DFT results

elementary step Ti(CH3)Cl3* + H* ⟶ TiCl3* + CH4* on Al-terminated γ-phase TiAl(110)
functional: RPBE//rev-vdW-DF2
remark: this method puts whole depositions too far uphill; may include the slab's own magnetism
reaction energy with each species adsorbed separately: -0.19 eV

initially bare Si(111), with adatoms and rest atoms (2×2), after adsorbing 11.7 H per nm², removal of one surface atom as SiH3(g), 1.53 nm² cell
functional: rev-vdW-DF2//r2SCAN+rVV10
remark: not checked against measurements; a rebuilt layer, which a real surface needn't reach; an upper bound
ΔE_rem (minimum over sites found, any ligands supplied by the surface): 3.07 eV